First-principles data

[LDA] NaAsS₂ in Cc, no. 9: electron effective mass m* = 0.40 m_e
[PBEsol] InNaS₂ in I4̄2d, no. 122: electron effective mass m* = 0.27 m_e